Simulation summary

Compound	Space group	System	Functional	Remark	Quadrupole coupling constant CQ(²⁷Al) [MHz]	Spin density integrated over the atom's Voronoi cell [electrons]
wurtzite AlN	P63mc	Hf on Al's site next to a vacancy of Al, charge +1, spin 3/2, about Cs symmetry, nucleus: Al with 4 N at 1.87 to 1.89 Å, 1.89 Å from the atom with the most spin, mean of 2 alike	r2SCAN on HSE06 geometries	the ground state is unsure	3.78	0.001
α-Al₂O₃	R-3c, #167	Oᵢ-Y_Al, charge -1, spin 1/2, about C1 symmetry, nucleus: Al with 7 O at 1.85 to 2.13 Å, 2.0 Å from the atom with the most spin	r2SCAN on HSE06 geometries	this charge is never the stable one	2.83	-0.006